When a (013) slab of Y-Mg-Co-Ni compound YMgCo2Ni2 (space group #44) is calculated with r²SCAN, the surface energy is 1.8 J/m2.
When a (010) slab of Zr-Cu-Sn compound ZrCuSn (space group #62) is calculated with r²SCAN, the surface energy is 1.5 J/m2.
We ran r²SCAN on a (110) slab of γ-brass Au5Cd8 and found that its surface energy is 0.7 J/m2.
When a (101) slab of erbium manganese germanide ErMnGe (space group #62) is calculated with r²SCAN, the surface energy is 1.3 J/m2.
We ran r²SCAN on a (111) slab of pyrochlore lutetium stannate (remark: may be polar) and found that its surface energy is 1.6 J/m2.
When the (110) surface of ZnAs2 (space group I4122) is calculated with r²SCAN+rVV10, the surface energy is 0.7 J/m2.
We ran r²SCAN on a (011) slab of calcium bismuth tantalum oxide CaBiTaO5 (space group #61) (remark: perhaps lowered by a distortion) and found that its surface energy is 0.9 J/m2.
We ran r²SCAN+U on a (100) slab of Y3Fe2Ga3O12 garnet (remark: may be polar) and found that its surface energy is 1.6 J/m2.
We ran r²SCAN on a (0001) slab of Ru-Ir compound Ru2Ir5 (space group #166) (a different cut) and found that its surface energy is 2.3 J/m2.
When a (010) slab of Ga3V(NO2)4(NO3)16 (space group #5) is calculated with r²SCAN+rVV10 (remark: perhaps lowered by a distortion), the surface energy is 0.2 J/m2.
We ran r²SCAN on a (10-11) slab of hcp nickel and found that its surface energy is 2.2 J/m2. When Ni (Fm-3m) is measured, the mean surface energy is 1.86 J/m² (in ultra high vacuum or helium).
When a (101) slab of mercury zinc telluride Hg2ZnTe3 (space group #9) is calculated with r²SCAN, the surface energy is 0.2 J/m2.
We ran r²SCAN on a (001) slab of Sc-Fe-Ga compound ScFeGa5 (space group #123) and found that its surface energy is 1.2 J/m2.
When the (0001) surface of Ca2Au6Sb (space group P-3) (another cut) is calculated with r²SCAN, the surface energy is 0.6 J/m2.
When the (101) surface of Th2Tl (space group I4/mcm) is calculated with r²SCAN, the surface energy is 1.1 J/m2.
When a (20-21) slab of Sr-Pd-Pt compound SrPd2Pt3 (space group #191) is calculated with r²SCAN, the surface energy is 1.5 J/m2.
When a (11-21) slab of NbGe2 (niobium digermanide) (space group #180) is calculated with r²SCAN, the surface energy is 1.5 J/m2.
We ran PBEsol on a (0001) slab of zirconium gallium carbide Zr3Ga3C5 (space group #194) and found that its surface energy is 0.8 J/m2.
We ran r²SCAN on the (1-10) surface of Mg16Sn8Ge8P31N (space group P1) and found that its surface energy is 0.8 J/m2.
We ran RPBE on a (110) slab of bismuth palladium selenide BiPdSe (space group #198) and found that its surface energy is 0.4 J/m2.
When the (10-11) surface of beta-YAl3 (space group R-3m) is calculated with PBEsol, the surface energy is 1.4 J/m2.
When a (100) slab of lanthanum nickel oxide La9Ni5O19 (space group #42) is calculated with r²SCAN, the surface energy is 0.9 J/m2.
When a (-111) slab of lithium silver gallium oxide LiAg7Ga8O16 (space group #1) is calculated with r²SCAN (remark: may be polar), the surface energy is 0.9 J/m2.
When the (01-12) surface of Dy2Rh3Si (space group R-3m) is calculated with r²SCAN, the surface energy is 1.6 J/m2.
When a (101) slab of NdAsTe (space group #62) is calculated with r²SCAN, the surface energy is 0.7 J/m2.
We ran r²SCAN on a (11-21) slab of Y-Ag-Zn compound YAg2Zn3 (space group #191) and found that its surface energy is 1.2 J/m2.
When a (110) slab of Ce-Mg-Ga compound CeMgGa3 (space group #119) is calculated with r²SCAN+rVV10, the surface energy is 1.1 J/m2.
We ran r²SCAN on a (201) slab of ZnMnGeO4 (space group #62) and found that its surface energy is 0.9 J/m2.
We ran r²SCAN on a (11-20) slab of Y18AgCu5Si6S42 (space group #146) and found that its surface energy is 0.7 J/m2.
When the (001) surface of stannite Ag2CdGeSe4 (space group I-42m) is calculated with r²SCAN, the surface energy is 0.2 J/m2.
When the (110) surface of Ta4W (space group I4/m) is calculated with r²SCAN, the surface energy is 2.8 J/m2.
We ran r²SCAN on a (0001) slab of Ba2ZnTeO6 (space group #166) (remark: may be polar) and found that its surface energy is 1.2 J/m2.